First-principles data

[PBEsol] Nb₆O in C2/m, N on the O site, sublattice concentration 1/4: energy of substitution = 1.2 eV
[r2SCAN] ordered Ta₀.₅Nb₀.₅C in P3̄m1, B on the C site (next to 4 Nb and 1 Ta), sublattice concentration 1/16 (remark: doubtful): energy of substitution = 0.6 eV
[PBEsol] MoCrC2 in P-3m1, Mn substituting for Cr (site 1 of 2), 1 in 8: energy of substitution = 0.1 eV
[LDA] MoAs₂ in C2/m, Si on the Mo site, sublattice concentration 1/12 (remark: doubtful: it includes the strain energy of another functional's geometry): energy of substitution = 2.9 eV